DFT results

r2SCAN meta-GGA gives triclinic Na2CrTi2Se6 (P-1, #2) a Na RMS displacement per axis at 298 K of 0.145 Å, a Cr RMS displacement per axis at 298 K of 0.092 Å, a Ti RMS displacement per axis at 298 K of 0.108 Å and a Se RMS displacement per axis at 298 K of 0.097 Å. r2SCAN+rVV10 gives CdSe (R3m) a Cd RMS displacement per axis at 298 K of 0.151 Å and a Se RMS displacement per axis at 298 K of 0.132 Å. r2SCAN meta-GGA predicts that hexagonal Ca3BN3 (P6_3/m, #176) has a Ca RMS displacement per axis at 298 K of 0.080 Å, a B RMS displacement per axis at 298 K of 0.076 Å and a N RMS displacement per axis at 298 K of 0.081 Å. r2SCAN meta-GGA predicts that α-Na2PtO3 (C2/c) has a Na RMS displacement per axis at 298 K of 0.095 Å, a Pt RMS displacement per axis at 298 K of 0.056 Å and an O RMS displacement per axis at 298 K of 0.074 Å. r2SCAN+rVV10 gives orthorhombic Sr5P4 (Cmce, #64) a Sr RMS displacement per axis at 298 K of 0.102 Å and a P RMS displacement per axis at 298 K of 0.099 Å. r2SCAN meta-GGA gives Cd2GeSiP4 (I-4) a Cd RMS displacement per axis at 298 K of 0.110 Å, a Ge RMS displacement per axis at 298 K of 0.084 Å, a Si RMS displacement per axis at 298 K of 0.083 Å and a P RMS displacement per axis at 298 K of 0.088 Å. r2SCAN meta-GGA predicts that orthorhombic NbNiSi (Pnma, #62) has a Nb RMS displacement per axis at 298 K of 0.058 Å, a Ni RMS displacement per axis at 298 K of 0.068 Å and a Si RMS displacement per axis at 298 K of 0.064 Å. r2SCAN meta-GGA predicts that orthorhombic CaIr2O6 (Pnma, #62) has a Ca RMS displacement per axis at 298 K of 0.075 Å, an Ir RMS displacement per axis at 298 K of 0.052 Å and an O RMS displacement per axis at 298 K of 0.075 Å. r2SCAN+U predicts that Fe2TiO4 (C2/c) has a Fe RMS displacement per axis at 298 K of 0.087 Å, a Ti RMS displacement per axis at 298 K of 0.079 Å and an O RMS displacement per axis at 298 K of 0.079 Å. r2SCAN meta-GGA predicts that orthorhombic Ag2FeGeSe4 (Pmn2_1, #31) has an Ag RMS displacement per axis at 298 K of 0.181 Å, a Fe RMS displacement per axis at 298 K of 0.128 Å, a Ge RMS displacement per axis at 298 K of 0.113 Å and a Se RMS displacement per axis at 298 K of 0.128 Å. r2SCAN+rVV10 gives orthorhombic C6H8MnO4S2 (P2_12_12, #18) a Mn RMS displacement per axis at 298 K of 0.120 Å, a H RMS displacement per axis at 298 K of 0.207 Å, a C RMS displacement per axis at 298 K of 0.136 Å, an O RMS displacement per axis at 298 K of 0.146 Å and a S RMS displacement per axis at 298 K of 0.131 Å. r2SCAN meta-GGA predicts that trigonal Rb2LiCoH6 (P-3m1, #164) has a Rb RMS displacement per axis at 298 K of 0.151 Å, a Li RMS displacement per axis at 298 K of 0.140 Å, a Co RMS displacement per axis at 298 K of 0.115 Å and a H RMS displacement per axis at 298 K of 0.177 Å. r2SCAN meta-GGA predicts that monoclinic CrOSe (C2/m, #12) has a Cr RMS displacement per axis at 298 K of 0.067 Å, an O RMS displacement per axis at 298 K of 0.074 Å and a Se RMS displacement per axis at 298 K of 0.084 Å. r2SCAN+rVV10 predicts that MgZnTe2 (P-4m2) has a Mg RMS displacement per axis at 298 K of 0.134 Å, a Zn RMS displacement per axis at 298 K of 0.135 Å and a Te RMS displacement per axis at 298 K of 0.119 Å. r2SCAN+U gives CoGeF6 (R-3) a Co RMS displacement per axis at 298 K of 0.085 Å, a Ge RMS displacement per axis at 298 K of 0.077 Å and a F RMS displacement per axis at 298 K of 0.108 Å. r2SCAN meta-GGA predicts that tetragonal AgBiOTe (P4/nmm, #129) has an Ag RMS displacement per axis at 298 K of 0.131 Å, a Bi RMS displacement per axis at 298 K of 0.138 Å, an O RMS displacement per axis at 298 K of 0.098 Å and a Te RMS displacement per axis at 298 K of 0.105 Å. r2SCAN meta-GGA predicts that NdMgSi2 (I41/amd) has a Nd RMS displacement per axis at 298 K of 0.077 Å, a Mg RMS displacement per axis at 298 K of 0.096 Å and a Si RMS displacement per axis at 298 K of 0.082 Å. r2SCAN+U predicts that rhombohedral Ni2HfSnO6 (R3, #146) has a Ni RMS displacement per axis at 298 K of 0.065 Å, a Hf RMS displacement per axis at 298 K of 0.057 Å, a Sn RMS displacement per axis at 298 K of 0.055 Å and an O RMS displacement per axis at 298 K of 0.070 Å. r2SCAN meta-GGA gives monoclinic Ba3Ho2Cu2PtO10 (C2/m, #12) a Ba RMS displacement per axis at 298 K of 0.086 Å, a Ho RMS displacement per axis at 298 K of 0.065 Å, a Cu RMS displacement per axis at 298 K of 0.072 Å, a Pt RMS displacement per axis at 298 K of 0.056 Å and an O RMS displacement per axis at 298 K of 0.086 Å. r2SCAN meta-GGA gives orthorhombic NaLiSe (Pnma, #62) a Na RMS displacement per axis at 298 K of 0.137 Å, a Li RMS displacement per axis at 298 K of 0.132 Å and a Se RMS displacement per axis at 298 K of 0.103 Å. r2SCAN meta-GGA gives orthorhombic SrZn2O3 (Immm, #71) a Sr RMS displacement per axis at 298 K of 0.088 Å, a Zn RMS displacement per axis at 298 K of 0.076 Å and an O RMS displacement per axis at 298 K of 0.088 Å. r2SCAN meta-GGA gives hexagonal RbSr(CO3)F (P-6m2, #187) a Rb RMS displacement per axis at 298 K of 0.128 Å, a Sr RMS displacement per axis at 298 K of 0.091 Å, a C RMS displacement per axis at 298 K of 0.101 Å, an O RMS displacement per axis at 298 K of 0.129 Å and a F RMS displacement per axis at 298 K of 0.163 Å. r2SCAN meta-GGA predicts that orthorhombic BaTe2O6 (Cmcm, #63) has a Ba RMS displacement per axis at 298 K of 0.122 Å, a Te RMS displacement per axis at 298 K of 0.070 Å and an O RMS displacement per axis at 298 K of 0.102 Å. r2SCAN meta-GGA gives hexagonal nickel monotelluride a Ni RMS displacement per axis at 298 K of 0.102 Å and a Te RMS displacement per axis at 298 K of 0.084 Å. r2SCAN meta-GGA gives BaGe2O5 (Cmce) a Ba RMS displacement per axis at 298 K of 0.080 Å, a Ge RMS displacement per axis at 298 K of 0.062 Å and an O RMS displacement per axis at 298 K of 0.077 Å. r2SCAN meta-GGA predicts that Ba3MgRu2O9 (P63/mmc) has a Ba RMS displacement per axis at 298 K of 0.082 Å, a Mg RMS displacement per axis at 298 K of 0.072 Å, a Ru RMS displacement per axis at 298 K of 0.058 Å and an O RMS displacement per axis at 298 K of 0.086 Å. r2SCAN meta-GGA predicts that hexagonal K3GdSi2O7 (P6_3/mcm, #193) has a K RMS displacement per axis at 298 K of 0.130 Å, a Gd RMS displacement per axis at 298 K of 0.069 Å, a Si RMS displacement per axis at 298 K of 0.073 Å and an O RMS displacement per axis at 298 K of 0.123 Å. r2SCAN meta-GGA predicts that SrCu2O4 (I41/a) has a Sr RMS displacement per axis at 298 K of 0.079 Å, a Cu RMS displacement per axis at 298 K of 0.068 Å and an O RMS displacement per axis at 298 K of 0.084 Å. r2SCAN meta-GGA gives double perovskite strontium yttrium tantalate a Sr RMS displacement per axis at 298 K of 0.087 Å, an Y RMS displacement per axis at 298 K of 0.062 Å, a Ta RMS displacement per axis at 298 K of 0.056 Å and an O RMS displacement per axis at 298 K of 0.091 Å. r2SCAN meta-GGA gives tetragonal Al2GeS (I-42d, #122) an Al RMS displacement per axis at 298 K of 0.099 Å, a Ge RMS displacement per axis at 298 K of 0.094 Å and a S RMS displacement per axis at 298 K of 0.089 Å. r2SCAN+rVV10 predicts that orthorhombic ordered Sr0.75Ca0.25Te (Cmmm, #65) has a Sr RMS displacement per axis at 298 K of 0.107 Å, a Ca RMS displacement per axis at 298 K of 0.115 Å and a Te RMS displacement per axis at 298 K of 0.104 Å. r2SCAN+U predicts that orthorhombic Ca2Fe2O7 (Imma, #74) has a Ca RMS displacement per axis at 298 K of 0.097 Å, a Fe RMS displacement per axis at 298 K of 0.059 Å and an O RMS displacement per axis at 298 K of 0.081 Å.